Simulation summary

Dy2Mn3Cu9P7 (P-6, hexagonal) / r2SCAN (remark: 4f moments left out) / logarithmic volume derivative of the magnetic moment: 0.44 / bulk modulus under hydrostatic loading: 119 GPa
Ti5Co6Cu (Immm) / r2SCAN / logarithmic volume derivative of the magnetic moment: 2.46 / bulk modulus under hydrostatic loading: 165 GPa
Gd3Si2O6Cl5 (C2/m) / r2SCAN / logarithmic volume derivative of the magnetic moment: 0.01 / bulk modulus under hydrostatic loading: 52.6 GPa
Ni8Rh2Zn (C2/m, monoclinic) / r2SCAN / logarithmic volume derivative of the magnetic moment: 1.22 / bulk modulus under hydrostatic loading: 210 GPa
La2Y3N4 (C2/m, monoclinic) / r2SCAN / logarithmic volume derivative of the magnetic moment: -0.60 / bulk modulus under hydrostatic loading: 98.1 GPa
VSb2 (I4/mcm) / r2SCAN / logarithmic volume derivative of the magnetic moment: 2.10 / bulk modulus under hydrostatic loading: 69.4 GPa
EuNi2As2 (I4/mmm, tetragonal) / r2SCAN / logarithmic volume derivative of the magnetic moment: 0.04 / bulk modulus under hydrostatic loading: 86.1 GPa
Sr3LaMn4O12 (P-42m) / r2SCAN+U / logarithmic volume derivative of the magnetic moment: 0.58 / bulk modulus under hydrostatic loading: 178 GPa
Mn3Sn2Se2 (R-3m, rhombohedral) / r2SCAN / logarithmic volume derivative of the magnetic moment: 0.64 / bulk modulus under hydrostatic loading: 44.2 GPa
CrFe2B4 (Immm, orthorhombic) / r2SCAN / logarithmic volume derivative of the magnetic moment: 2.10 / bulk modulus under hydrostatic loading: 242 GPa
ZrTi2Zn3 (P4/mmm, tetragonal) / r2SCAN / logarithmic volume derivative of the magnetic moment: 14.7 / bulk modulus under hydrostatic loading: 112 GPa
SrFeRuAs2 (I-4m2, tetragonal) / r2SCAN / logarithmic volume derivative of the magnetic moment: 0.48 / bulk modulus under hydrostatic loading: 77.4 GPa
Mn2TiTe4 (C2/m, monoclinic) / r2SCAN / logarithmic volume derivative of the magnetic moment: 0.21 / bulk modulus under hydrostatic loading: 49.7 GPa
Gd3Ni6Si2 (Im-3m, cubic) / r2SCAN / logarithmic volume derivative of the magnetic moment: 0.07 / bulk modulus under hydrostatic loading: 121 GPa
CoRu2Ir9 (P4/mmm, tetragonal) / r2SCAN / logarithmic volume derivative of the magnetic moment: 1.48 / bulk modulus under hydrostatic loading: 349 GPa
Ba2InRhO6 (Fm-3m, cubic) / r2SCAN / logarithmic volume derivative of the magnetic moment: 0.07 / bulk modulus under hydrostatic loading: 152 GPa
V5Mo4Mn (P4/mmm, tetragonal) / r2SCAN / logarithmic volume derivative of the magnetic moment: 3.23 / bulk modulus under hydrostatic loading: 187 GPa
Sc2ZrGa4 (Immm, orthorhombic) / r2SCAN / logarithmic volume derivative of the magnetic moment: -2.24 / bulk modulus under hydrostatic loading: 89.8 GPa
NdCoC2 (Cc, monoclinic) / r2SCAN (remark: 4f moments left out) / logarithmic volume derivative of the magnetic moment: 4.97 / bulk modulus under hydrostatic loading: 168 GPa
CrNiPdPt (I-4m2, tetragonal) / r2SCAN / logarithmic volume derivative of the magnetic moment: 1.12 / bulk modulus under hydrostatic loading: 187 GPa
NiPd5 (R32, rhombohedral) / r2SCAN / logarithmic volume derivative of the magnetic moment: 0.16 / bulk modulus under hydrostatic loading: 180 GPa
Ce2Ni5C3 (P4/mbm, tetragonal) / r2SCAN / logarithmic volume derivative of the magnetic moment: 1.52 / bulk modulus under hydrostatic loading: 146 GPa
La5RuAg4 (P4/mmm, tetragonal) / r2SCAN / logarithmic volume derivative of the magnetic moment: 1.77 / bulk modulus under hydrostatic loading: 59.0 GPa
SrMnRhP2 (I-4m2, tetragonal) / r2SCAN / logarithmic volume derivative of the magnetic moment: 0.74 / bulk modulus under hydrostatic loading: 73.0 GPa